First-principles data

* MgZrRuSn in #216: PBEsol near-Fermi-level density of states (DOS, window half-width ≈ 0.2 eV) 0.453 states/eV per atom, ⟨v$_F$⟩ 3.384 10⁵ m/s
* Ni$_3$Al in #225: PBE (remark: doubtful) near-Fermi-level density of states (DOS, window half-width ≈ 0.2 eV) 0.748 states/eV per atom
* HfVN2 in P-6m2: r²SCAN near-Fermi-level density of states (DOS, window half-width ≈ 0.2 eV) 0.432 states/eV per atom, ⟨v$_F$⟩ 3.357 10⁵ m/s
* Fe3CoPt2 in P3m1: WC near-Fermi-level density of states (DOS, window half-width ≈ 0.2 eV) 1.143 states/eV per atom, spin polarization ratio near the Fermi energy -62.70 %, maximum atom-resolved spin moment 2.785 Bohr magnetons
* HfNb$_4$N$_5$ in #71, under 5 GPa: PBE near-Fermi-level density of states (DOS, window half-width ≈ 0.2 eV) 0.344 states/eV per atom
* PdNiGe2 in Pmn21, -1.2% biaxial strain in the (001) plane: PBEsol near-Fermi-level density of states (DOS, window half-width ≈ 0.2 eV) 0.319 states/eV per atom, ΔE vs. the undeformed cell 2.823 meV per atom, average in-plane stress (σ$_{xx}$ + σ$_{yy}$)/2 (tensile > 0) -2.500 GPa
* Hf$_2$C in #166: PBEsol near-Fermi-level density of states (DOS, window half-width ≈ 0.2 eV) 0.529 states/eV per atom, ⟨v$_F$⟩ 3.915 10⁵ m/s
* NbSiC$_2$ in #156: TPSS near-Fermi-level density of states (DOS, window half-width ≈ 0.2 eV) 0.238 states/eV per atom
* Na$_3$Cd$_2$ in #123, under 2 GPa: PBEsol near-Fermi-level density of states (DOS, window half-width ≈ 0.2 eV) 0.419 states/eV per atom
* BaPd$_2$P$_2$ in #139, input structure in space group I4/mmm: rev-vdW-DF2 near-Fermi-level density of states (DOS, window half-width ≈ 0.2 eV) 0.412 states/eV per atom, VRH shear modulus G 44.04 GPa, isotropic Young's modulus in the Voigt–Reuss–Hill (VRH) scheme 113.7 GPa, structural energy difference relative to the P4/mmm form 35.61 meV per atom, polycrystalline Poisson's ratio ν (Hill average) 0.290, v$_L$ (polycrystal) 4.590 km s⁻¹
* MnCo7 in P4/mmm: r2SCAN+rVV10 near-Fermi-level density of states (DOS, window half-width ≈ 0.2 eV) 0.863 states/eV per atom, spin polarization ratio near the Fermi energy -67.44 %, maximum atom-resolved spin moment 3.208 Bohr magnetons
* WTi$_3$CN$_3$ in #156: PW91 near-Fermi-level density of states (DOS, window half-width ≈ 0.2 eV) 0.654 states/eV per atom
* fcc Ir: PW91 near-Fermi-level density of states (DOS, window half-width ≈ 0.2 eV) 0.950 states/eV per atom, ⟨v$_F$⟩ 7.711 10⁵ m/s
* KSn$_2$ in #227, with the lattice vectors of KBi$_2$: TPSS (remark: doubtful) near-Fermi-level density of states (DOS, window half-width ≈ 0.2 eV) 0.990 states/eV per atom
* Hf3ZrTiN5 in Imm2, +6.75% shear strain between [010] and [100]: PBE near-Fermi-level density of states (DOS, window half-width ≈ 0.2 eV) 0.344 states/eV per atom, ΔE vs. the undeformed cell 20.95 meV per atom, shear stress σ$_s$ 8.843 GPa
* TaTi$_3$Si$_2$Ge$_2$ in #47, (100) biaxial strain, ε = -4.5%: PBEsol (remark: doubtful: the average over energy may be far from the value at the Fermi level itself, and can even change the other way) near-Fermi-level density of states (DOS, window half-width ≈ 0.2 eV) 0.613 states/eV per atom
* PtPd$_2$NiSi$_4$ in #6, (001) biaxial strain, ε = +1%: PBE near-Fermi-level density of states (DOS, window half-width ≈ 0.2 eV) 0.286 states/eV per atom, ΔE vs. the undeformed cell 1.737 meV per atom, average in-plane stress (σ$_{xx}$ + σ$_{yy}$)/2 (tensile > 0) 2.144 GPa
* Co$_3$Ag in #187: vdW-DF2 near-Fermi-level density of states (DOS, window half-width ≈ 0.2 eV) 0.943 states/eV per atom, ⟨v$_F$⟩ 2.931 10⁵ m/s, spin polarization ratio near the Fermi energy -67.93 %, maximum atom-resolved spin moment 1.619 Bohr magnetons
* PtZn in #194, with the lattice vectors of PtSn: PBEsol (remark: doubtful) near-Fermi-level density of states (DOS, window half-width ≈ 0.2 eV) 0.362 states/eV per atom
* ordered In$_{0.5}$Al$_{0.5}$As in #164: optB88-vdW near-Fermi-level density of states (DOS, window half-width ≈ 0.2 eV) 0.447 states/eV per atom, ⟨v$_F$⟩ 6.194 10⁵ m/s
* Zr3Al in Pm-3m: revPBE near-Fermi-level density of states (DOS, window half-width ≈ 0.2 eV) 0.721 states/eV per atom
* hcp Tc in #194: vdW-DF-cx near-Fermi-level density of states (DOS, window half-width ≈ 0.2 eV) 0.977 states/eV per atom, ⟨v$_F$⟩ 5.201 10⁵ m/s
* PdTiGe in #129: PBE near-Fermi-level density of states (DOS, window half-width ≈ 0.2 eV) 0.839 states/eV per atom, direction-averaged Drude plasma frequency 5.773 eV, in-plane Drude plasma frequency 6.717 eV, Drude plasma energy ħω_p along the c axis 3.120 eV, directionally averaged resistivity–mean free path product 7.865 10⁻¹⁶ Ω m², basal-plane ρλ 5.836 10⁻¹⁶ Ω m²
* Ti$_3$GeS$_4$O in #187, with the lattice vectors of V$_3$GeS$_4$O: LAK near-Fermi-level density of states (DOS, window half-width ≈ 0.2 eV) 0.545 states/eV per atom
* Sr2HfRuO6 in P4/mmm: PBEsol near-Fermi-level density of states (DOS, window half-width ≈ 0.2 eV) 0.440 states/eV per atom
* B2 ZrRu in #221: PBE near-Fermi-level density of states (DOS, window half-width ≈ 0.2 eV) 0.316 states/eV per atom, ⟨v$_F$⟩ 6.069 10⁵ m/s, VRH shear modulus G 79.92 GPa, isotropic Young's modulus in the Voigt–Reuss–Hill (VRH) scheme 209.2 GPa, elastic stiffness c11 331.7 GPa, elastic stiffness c12 108.2 GPa
* A15 Mo$_3$Os, (001) biaxial strain, ε = +2.4%: PBE near-Fermi-level density of states (DOS, window half-width ≈ 0.2 eV) 1.059 states/eV per atom, ΔE vs. the undeformed cell 30.22 meV per atom, average in-plane stress (σ$_{xx}$ + σ$_{yy}$)/2 (tensile > 0) 12.26 GPa
* NiCu$_2$Zn in #123, under 1.5 GPa: PBE near-Fermi-level density of states (DOS, window half-width ≈ 0.2 eV) 0.277 states/eV per atom, ⟨v$_F$⟩ 6.379 10⁵ m/s
* MoB$_2$ in #194: PBEsol near-Fermi-level density of states (DOS, window half-width ≈ 0.2 eV) 0.210 states/eV per atom
* ZrWSe$_5$ in #107: LDA near-Fermi-level density of states (DOS, window half-width ≈ 0.2 eV) 0.583 states/eV per atom
* rock-salt VN: PBE near-Fermi-level density of states (DOS, window half-width ≈ 0.2 eV) 0.868 states/eV per atom
* ScB$_3$N$_4$ in #44: r2SCAN+D3(BJ) near-Fermi-level density of states (DOS, window half-width ≈ 0.2 eV) 0.139 states/eV per atom